Simulation summary

When MoPb3O8 (space group Immm) is calculated with SevenNet-l3i5 (machine-learned potential) (remark: doubtful: the cell and its end members may not have kept one structure), the enthalpy of mixing ΔH_mix from the P42/mnm end members PbO2 and MoO2 is 2.929 meV per atom.
We ran SCAN+rVV10 on Mo3PbO8 (space group Immm) (remark: doubtful: it includes the strain energy of another functional's geometry) and found that its enthalpy of mixing ΔH_mix from the P42/mnm end members PbO2 and MoO2 is -46.58 meV per atom.